Simulation summary

## LuPdGe (space group No. 44), r2SCAN cell and atomic positions, with b > c > a
HSE06 + Boltzmann transport with a constant relaxation time results
remark: the same calculation in r2SCAN missed its lab check on Hall coefficients for a constant mean free path; so anisotropic that a polycrystal's value can lie far from the mean
ordinary weak-field Hall coefficient at 295 K (negative if electron-like) (field along a): 6.13 ×10⁻¹⁰ m³/C
ordinary weak-field Hall coefficient at 295 K (negative if electron-like) (field along b): 14.4 ×10⁻¹⁰ m³/C
ordinary weak-field Hall coefficient at 295 K (negative if electron-like) (field along c): 8.74 ×10⁻¹⁰ m³/C
ordinary weak-field Hall coefficient at 295 K (negative if electron-like) (averaged over directions): 9.77 ×10⁻¹⁰ m³/C